Computed values

YNiC2 [Amm2] | r²SCAN, for the best-conducting or the mean polarisation | photon energy at which transitions between bands give an ε2 of 1 for the best-conducting or the mean polarisation: 0.40 eV
Cr1 Se5 Sr3 [P6_3/mcm] | r²SCAN, for the best-conducting or the mean polarisation | photon energy at which transitions between bands give an ε2 of 1 for the best-conducting or the mean polarisation: 0.71 eV | energy of the lowest plasmon for the best-conducting or the mean polarisation: 1.57 eV
Al1 N1 Sc3 [Pm-3m] | r²SCAN, for the best-conducting or the mean polarisation | photon energy at which transitions between bands give an ε2 of 1 for the best-conducting or the mean polarisation: 1.03 eV | energy of the lowest plasmon for the best-conducting or the mean polarisation: 0.70 eV
Ba2 Nb5 O9 [P4/mmm] | r²SCAN, for the best-conducting or the mean polarisation | photon energy at which transitions between bands give an ε2 of 1 for the best-conducting or the mean polarisation: 0.57 eV